Pr$_2$Ga$_2$Ge [Immm, no. 71]
functional: r2SCAN
remark: 4f moments left out
net magnetic moment μ: 0.15 μB/atom